Si2Zr [Cmcm], Be_i defect by r²SCAN -> net Bader charge of beryllium 1.47 e, μ(Be) 0 Bohr magnetons, defect relaxation volume 6.7 Å^3, minimum Be-Si distance 2.20 Å, minimum Be-Zr distance 2.83 Å
W [Im-3m], vacancy-mediated Be diffusion, on W's site, paired with a vacancy of W by r²SCAN -> Bader charge on Be at the saddle point 1.12 e, Be magnetic moment at the saddle point 0 Bohr magnetons, relaxation volume at the saddle point -9.5 Å^3, shortest Be–W separation in the transition-state geometry 2.67 Å